First-principles data

We ran r2SCAN+D4 on a sheet of indium monosulfide [C2/m, no. 12] (1 layer) and found that its hole mass (harmonic mean over directions) is 0.548 m_e. When a sheet of silicon disulfide [P4₂/nmc, no. 137] (3 layers) is calculated with PBE+D3(BJ), the hole mass (harmonic mean over directions) is 0.619 m_e. When CdMgGe₂As₄ [I-4, no. 82] is calculated with SCAN, the hole mass (harmonic mean over directions) is 0.114 m_e. We ran DFT-PBEsol on Li₃GaAl₂O₆ (lithium gallium aluminum oxide) [C2/m, no. 12] and found that its hole mass (harmonic mean over directions) is 1.103 m_e, its shear modulus (Hill average) is 97.75 GPa, its Young's modulus (Hill average) is 238.9 GPa, its Poisson's ratio (Hill average) is 0.222 and its longitudinal speed of sound in a polycrystal is 8.274 km/s. When Ga₂AlB₃N₃P₃ [P31m, no. 157] is calculated with revPBE, the hole mass (harmonic mean over directions) is 0.408 m_e and the energy of mixing from AlBNP and GaBNP in the P3m1 structure is -1.154 meV/atom. We ran DFT-PBE on Zn₄Li₄AsP₃ [P-43m, no. 215] and found that its hole mass (harmonic mean over directions) is 0.195 m_e, its shear modulus (Hill average) is 48.06 GPa, its Young's modulus (Hill average) is 114.3 GPa, its highest zone-centre vibration of the computed cell is 387.0 cm⁻¹, its energy of mixing from LiZnP and LiZnAs in the F-43m structure is 4.035 meV/atom and its Poisson's ratio (Hill average) is 0.189. When ZnMgLi₄SiGeO₈ [Pm, no. 6] is calculated with DFT (LDA) (remark: doubtful), the hole mass (harmonic mean over directions) is 2.761 m_e. We ran DFT-PBE on a sheet of Sn₃SiS₄Se₄ and found that its hole mass (harmonic mean over directions) is 0.544 m_e and its mean in-plane Young's modulus of the sheet is 65.38 N/m. We ran PBE+D3(BJ) on indium oxybromide [Pmmn, no. 59] (remark: doubtful) and found that its hole mass (harmonic mean over directions) is 0.748 m_e. We ran DFT-PBEsol on CsKAgSbCl6 [F-43m] and found that its hole mass (harmonic mean over directions) is 0.414 m_e. We ran DFT-PBE on SnHf₂GeO₈ [Immm, no. 71] and found that its hole mass (harmonic mean over directions) is 1.735 m_e, its shear modulus (Hill average) is 98.01 GPa, its Young's modulus (Hill average) is 251.9 GPa, its highest zone-centre vibration of the computed cell is 759.1 cm⁻¹, its energy of mixing from HfGeO4 and HfSnO4 in the Cmmm structure is 4.346 meV/atom and its Poisson's ratio (Hill average) is 0.285. When Sc₅GaN₆ (scandium gallium nitride) [C2/m, no. 12] is calculated with DFT-PBE (remark: doubtful: the gap is so narrow that the bands may be inverted), the hole mass (harmonic mean over directions) is 0.358 m_e. When Zr2HfPbSi2O12 [C2] is calculated with DFT-PBEsol (remark: doubtful), the hole mass (harmonic mean over directions) is 4.553 m_e. We ran DFT-r2SCAN on NbBaSbO₆ [P312, no. 149] and found that its hole mass (harmonic mean over directions) is 2.021 m_e, its shear modulus (Hill average) is 38.02 GPa, its Young's modulus (Hill average) is 100.3 GPa, its highest zone-centre vibration of the computed cell is 716.6 cm⁻¹, its Poisson's ratio (Hill average) is 0.319 and its longitudinal speed of sound in a polycrystal is 5.231 km/s. When a sheet of BiSbTe₃ [R3m, no. 160] (2 layers) is calculated with PBE+D3(BJ), the hole mass (harmonic mean over directions) is 0.238 m_e. We ran DFT-PBEsol on Al₈InScY₂N₁₂ [Cm, no. 8] and found that its hole mass (harmonic mean over directions) is 1.509 m_e and its energy of mixing from YScAl4N6 and YInAl4N6 in the Cm structure is -1.539 meV/atom. We ran LDA (VWN) on a sheet of BiSbSeTe₂ [R3m, no. 160] (1 layer) and found that its hole mass (harmonic mean over directions) is 0.468 m_e. When Ge4SSe3 [Pmc21] is calculated with DFT (LDA), the hole mass (harmonic mean over directions) is 0.310 m_e. We ran SCAN on a sheet of SnO [Pmn21] (1 layer) and found that its hole mass (harmonic mean over directions) is 0.990 m_e. When ordered SbCl₁.₅I₁.₅ [P31m, no. 157] is calculated with revPBE+D3(BJ) (remark: doubtful), the hole mass (harmonic mean over directions) is 1.897 m_e. When Ba4I5Cl3 [Pm] is calculated with DFT-PBEsol, the hole mass (harmonic mean over directions) is 0.956 m_e. When ScGe₂SbS₅ [P3m1, no. 156] is calculated with rVV10, the hole mass (harmonic mean over directions) is 1.336 m_e. We ran DFT-r2SCAN on ordered KI₀.₇₅Cl₀.₂₅ [Im-3m, no. 229] and found that its hole mass (harmonic mean over directions) is 0.822 m_e, its shear modulus (Hill average) is 7.87 GPa, its Young's modulus (Hill average) is 20.22 GPa, its elastic constant C11 is 38.27 GPa, its elastic constant C12 is 4.31 GPa and its elastic constant C44 is 4.43 GPa. When a sheet of Hf2TiSnS8 [Cm] (1 layer) is calculated with DFT (LDA), the hole mass (harmonic mean over directions) is 0.323 m_e.